Simulation summary

CoSiTi (space group P4/nmm), V_Co⁰ defect, 24-site supercell, all Δμ = 0 relative to the elemental phases by MACE-MPA-0 (machine-learned potential) -> formation energy 2.02 eV